Calculated properties

1. Si3C (P3m1), (11-20) facet, 5.1 Å thick film: PBEsol (remark: doubtful: it includes the strain energy of another functional's geometry) γ_surf 1.07 J/m^2
2. Cd5STe4 (Cm): PW91 hole effective mass mh* harmonically averaged over directions 0.150 m_e
3. Mn3Ir2Al3 (P-6m2): PBEsol D(E) averaged from about 0.4 eV below to about 0.4 eV above EF 0.557 states/eV per atom, maximum atom-resolved spin moment 3.184 μ_B
4. Hg4SeTe2S (Pm): LDA atomic volume 29.9 A^3/atom
5. B20 CoGe, (001) facet, 13.9 Å thick film: PBE average nearest-neighbour interatomic distance 2.375 Å, geometric slab thickness excluding atomic radii 12.54 Å, minimum nearest-neighbour distance 2.328 Å
6. Hf2NbN3 (Cmcm), (001) facet, 4.5 Å thick film: PBEsol WF 3.17 eV
7. TiNiSi2 (Pmm2), substitutional indium on the silicon site (site 1 of 2), 1 of 16 replaced: PBE lattice parameter a 3.757 Å, unit-cell parameter b 3.935 Å, cell parameter along the c axis 3.576 Å, mean distance between the dopant and its 12 nearest neighbours 2.807 Å, ΔV/V (per-atom volumes) 2.797 %
8. Mg3P2 (Pn-3m), (111) facet, 10.4 Å thick film: PBE+D3 electron affinity χ 2.62 eV